DFT results

Al₃InP₄ (P-43m), Na on the In site, chemically ordered alloy by DD-RSH-CAM → Na–P nearest-neighbour bond length for charge +1 2.69 Å, displacement of Na from the lattice site in charge state +1 0.08 Å, Na–P nearest-neighbour bond length for charge 0 2.61 Å, displacement of Na from the lattice site in charge state 0 0.21 Å, Na–P nearest-neighbour bond length for charge -1 2.59 Å, displacement of Na from the lattice site in charge state -1 0.17 Å